DFT (r2SCAN) predicts that SrCuSn₃ [Cmmm] has a density of 6.45 g/cm³, an energy above competing phases of 8 meV/atom, a cohesive energy of 3.46 eV/atom and a states at Fermi level of 0.32 per eV per atom.